Computed values

MgSc5Zn4 (space group P4/mmm) by DFT-HSE06 => D(E) averaged from about 0.2 eV below to about 0.2 eV above E$_F$ 0.597 states/eV per atom
PbMn$_2$Br$_6$ (lead manganese bromide), iodine incorporated on the bromine sublattice (next to 3 Mn) in a sheet, substitution level 1/18 by DFT (LDA) => EA 4.6 eV